First-principles data

Q: What does HSE06 give for a neutral missing Ta atom in TaNbRu$_6$ in I4/mmm, #139 (supercell of 32 atoms)?
A: The near-Fermi-level density of states (DOS, window half-width ≈ 0.4 eV) is 0.861 states/eV per atom.